First-principles data

| Formula | Space group | System | Functional | Remark | m$_{e}$* [m0] |
|---|---|---|---|---|---|
| orthorhombic SrPbTi$_{2}$O$_{6}$ | Pmm2 | -2.25% biaxial strain parallel to (010), zero out-of-plane strain | DFT (PBE) | doubtful | 0.61 |
| orthorhombic CdP | Pbca | lattice fixed to that of CdAs | DFT (PBE) | doubtful: the gap is so narrow that the bands may be inverted | 0.23 |
| tetragonal Cu$_{2}$InGaTe$_{4}$ | I-4 | -1.5% [001] uniaxial strain | DFT (PBEsol) | doubtful: the gap is so narrow that the bands may be inverted | 0.03 |
| rhombohedral PbCd$_{3}$S$_{4}$ | R3m | - | optB88-vdW | - | 0.23 |
| rhombohedral Bi$_{2}$FeAlO$_{6}$ | R-3 | biaxial ε$_{∥}$ = +1%, (0001) plane | LDA+U | - | 0.75 |
| orthorhombic P$_{2}$S$_{5}$ (diphosphorus pentasulfide) | Fdd2 | - | LAK | - | 0.64 |
| monoclinic SnPbBr$_{4}$ | P2/m | shear strain of +3.6% between the [010] and [001] directions | rev-vdW-DF2 | - | 0.39 |
| tetragonal Zn$_{4}$GeSiO$_{8}$ | I-4 | +1% [110] uniaxial strain | PBEsol+D3 | - | 0.28 |